Compound  Symmetry  Theory  Convex hull distance ΔE_hull [meV/atom]  Cohesive energy (E_coh) [eV/atom]  Volumetric mass density [g cm⁻³]
Li4Ca3Ge2N6  C2/m, #12  r2SCAN  0.0  4.07  3.53